Calculated properties

Compound, Case, Functional, Result
the reactant complex of the gas-phase abstraction Nb(CH3)3Cl2 + CH3 → Nb(CH2)(CH3)2Cl2 + CH4, doublet, ωB97X-D3(BJ), "entropy with respect to the infinitely separated reactants (298 K, 1 bar) -83.3 J/(mol K); Hirshfeld charge of the first reactant fragment -0.01 e; net spin population on the first reactant fragment 0.03"
Rh(NH2)2Cl···NH3 precursor complex on the gas-phase protolysis pathway to Rh(NH2)3 + HCl, calculated as a singlet, ωB97X-D3(BJ), "entropy with respect to the infinitely separated reactants (298 K, 1 bar) -135.8 J/(mol K); Hirshfeld charge of the first reactant fragment -0.23 e"
Ta(CH3)3Cl2···SiF2 reactant complex on the gas-phase insertion pathway to Ta(SiClF2)(CH3)3Cl, calculated as a singlet, ωB97X-D3(BJ), "entropy with respect to the infinitely separated reactants (298 K, 1 bar) -150.4 J/(mol K); Hirshfeld charge of the first reactant fragment 0.09 e"
the reactant complex of the gas-phase abstraction Si(CH3)3(N(CH3)2) + Br → Si(CH3)3(N(CH2)(CH3)) + HBr, doublet, ωB97X-D3(BJ), "entropy with respect to the infinitely separated reactants (298 K, 1 bar) -126.3 J/(mol K); length of the extra nitrogen-bromine bond connecting the two reaction partners 2.52 angstrom; MBO(N–Br) for the additional bond between reactants 1 and 2 0.41; Hirshfeld charge of the first reactant fragment 0.24 e; net spin population on the first reactant fragment 0.42"
product complex of the vapor-phase ligand redistribution W(CH3)3Br2 + Al(CH3)3 → W(CH3)4Br + Al(CH3)2Br, spin-1/2 state, ωB97X-D3(BJ), "entropy with respect to the infinitely separated reactants (298 K, 1 bar) -188.8 J/(mol K); length of the extra bromine-aluminum bond connecting the two reaction partners 2.42 angstrom; MBO(Br–Al) for the additional bond between reactants 1 and 2 0.66; Hirshfeld charge of the first reactant fragment 0.10 e; net spin population on the first reactant fragment 0.97"
PtF6···CH3SH precursor complex on the gas-phase protolysis pathway to Pt(CH3S)F5 + HF, spin multiplicity 3, ωB97X-D3(BJ), "entropy with respect to the infinitely separated reactants (298 K, 1 bar) -123.5 J/(mol K); Hirshfeld charge of the first reactant fragment -0.45 e; net spin population on the first reactant fragment 1.00"
reactant complex of the gas-phase addition W((CH3)3CN)2(N(CH3)2)2 + CH3OH → W((CH3)3CNH)((CH3)3CN)(N(CH3)2)2(CH3O), calculated as a singlet, ωB97X-D3(BJ), "entropy with respect to the infinitely separated reactants (298 K, 1 bar) -159.3 J/(mol K); Hirshfeld charge of the first reactant fragment 0.05 e"
intermediate of the gas-phase protolysis Ru(Me-amd)2(CO)2 + HCl → Ru(Me-amd)Cl(CO)2 + HMe-amd, "singlet, whose only reacting bonds are the old Ru-N and the new H-N; HMe-amd: N,N'-dimethylacetamidine, Me-amd: N,N'-dimethylacetamidinate", ωB97X-D3(BJ), "entropy with respect to the infinitely separated reactants (298 K, 1 bar) -159.1 J/(mol K); Hirshfeld charge of the first reactant fragment 0.47 e"
gas-phase adduct of W(CO)5 with HBr preceding oxidative addition to form WHBr(CO)5, calculated as a singlet, ωB97X-D3(BJ), "entropy with respect to the infinitely separated reactants (298 K, 1 bar) -116.0 J/(mol K); Hirshfeld charge of the first reactant fragment -0.24 e"
intermediate of the gas-phase ligand exchange Nb(N(CH3)2)5 + BH3 → NbH(N(CH3)2)4 + BH2N(CH3)2, "singlet, with both the reactant and the product bonds", ωB97X-D3(BJ), "entropy with respect to the infinitely separated reactants (298 K, 1 bar) -162.7 J/(mol K); length of the extra niobium-boron bond connecting the two reaction partners 2.63 angstrom; MBO(Nb–B) for the additional bond between reactants 1 and 2 0.21; Hirshfeld charge of the first reactant fragment 0.29 e"
Al(NH2)F2···NH3 precursor complex on the gas-phase protolysis pathway to Al(NH2)2F + HF, calculated as a singlet, ωB97X-D3(BJ), "entropy with respect to the infinitely separated reactants (298 K, 1 bar) -130.4 J/(mol K); Hirshfeld charge of the first reactant fragment -0.34 e"
reactant complex of the gas-phase ligand exchange Sn(N(CH3)2)4 + AlCl3 → Sn(N(CH3)2)3Cl + Al(N(CH3)2)Cl2, calculated as a singlet, ωB97X-D3(BJ), "entropy with respect to the infinitely separated reactants (298 K, 1 bar) -188.6 J/(mol K); Hirshfeld charge of the first reactant fragment 0.28 e"
an intermediate of the gas-phase ligand exchange NbH3Cp2 + AlH3 → NbH4Cp + AlH2Cp, "singlet, with both the old and the new bonds", ωB97X-D3(BJ), "entropy with respect to the infinitely separated reactants (298 K, 1 bar) -147.8 J/(mol K); length of the extra niobium-aluminum bond connecting the two reaction partners 2.69 angstrom; MBO(Nb–Al) for the additional bond between reactants 1 and 2 0.48; length of the extra niobium-hydrogen bond connecting the two reaction partners 1.88 angstrom; MBO(Nb–H) for the additional bond between reactants 1 and 2 0.45; Hirshfeld charge of the first reactant fragment 0.06 e"
reactant complex (RC) for the ligand-exchange reaction WH2F4 + BH3 → WH3F3 + BH2F in the gas phase, calculated as a singlet, ωB97X-D3(BJ), "entropy with respect to the infinitely separated reactants (298 K, 1 bar) -147.5 J/(mol K); length of the extra tungsten-boron bond connecting the two reaction partners 2.38 angstrom; MBO(W–B) for the additional bond between reactants 1 and 2 0.46; length of the extra hydrogen-boron bond connecting the two reaction partners 1.35 angstrom; MBO(H–B) for the additional bond between reactants 1 and 2 0.39; Hirshfeld charge of the first reactant fragment 0.10 e"
WO(NH2)2Cl2···NH3 precursor complex on the gas-phase protolysis pathway to WO(NH2)3Cl + HCl, calculated as a singlet, ωB97X-D3(BJ), "entropy with respect to the infinitely separated reactants (298 K, 1 bar) -139.4 J/(mol K); Hirshfeld charge of the first reactant fragment -0.26 e"
intermediate formed en route from RhCl(PF3)2 and SiHCl3 to Rh(SiCl3)(PF3)2 and HCl in the gas phase, "spin singlet, Rh-Cl retained and Rh-Si formed, other reacting bonds absent", ωB97X-D3(BJ), "entropy with respect to the infinitely separated reactants (298 K, 1 bar) -180.9 J/(mol K); length of the extra rhodium-hydrogen bond connecting the two reaction partners 1.56 angstrom; MBO(Rh–H) for the additional bond between reactants 1 and 2 0.75; Hirshfeld charge of the first reactant fragment 0.13 e"
intermediate of the gas-phase protolysis Ti(N(CH3)2)3Cp + HCOOH → Ti(N(CH3)2)2(HCOO)Cp + HN(CH3)2, "singlet spin state, no reacting bonds other than Ti–N (old) and H–N (new)", ωB97X-D3(BJ), "entropy with respect to the infinitely separated reactants (298 K, 1 bar) -187.9 J/(mol K); Hirshfeld charge of the first reactant fragment 0.46 e"